Calculated properties

Formula; Case; Method; Remark; Adsorption energy, negative when adsorption is favourable [eV]
ZrCl4/H/Si0.5Ge0.5(100)-(2×1) with 1 ML H, i.e. one H per surface dimer atom; coverage 0.82 per nm², intact; ωB97M-V//r²SCAN+rVV10; "not checked against measurements; one random arrangement of the alloy"; -0.65